Simulation summary

- HfO2(-111) (monoclinic, fluorinated, F coverage 18.3 nm⁻²), surface Hf atom (bonded to 4 F and 4 O; 2.2 Å below the adsorbate-free surface's top heavy atom) beside intact adsorbed SiH2(NHtBu)2, at a coverage of 0.76/nm²: HSE06 ΔSCF on r2SCAN+rVV10 geometries (remark: its lab check passed, but had no case like this; the surface is metastable, as it has a lower form; its calibration, in a metal, may not carry over; a bond of the surface opens; less sure, as electrons probably drifted into a level that the hole pulls down; less sure for a transition metal in a compound) Hf 4f7/2 core-level binding energy (CLBE, from the surface's pre-adsorption vacuum level, aligned to one measured peak) 24.92 eV